Simulation summary

DFT (PBEsol) gives KCsO (P4/nmm, no. 129) (remark: doubtful: two programs disagree under PBEsol) a mh* (harmonic average over directions) of 5.464 m_e, an elastic constant C11 of 25.65 GPa and an elastic constant C44 of -432.8 GPa. r2SCAN+D3(BJ) gives Hg3As2BrCl (P1, no. 1) a mh* (harmonic average over directions) of 0.288 m_e, a highest Γ-point phonon frequency of the simulation cell of 262.4 cm⁻¹ and an E_mix (ref. Hg3As2Cl2 and Hg3As2Br2, both P-1) of 1.596 meV per atom. r2SCAN+D3(BJ) predicts that Bi3ScS3Te3 (Pm, no. 6) has a mh* (harmonic average over directions) of 0.291 m_e. DFT (PBEsol) gives CsKPdSi2 (P-6m2, no. 187) (remark: doubtful) a mh* (harmonic average over directions) of 0.688 m_e.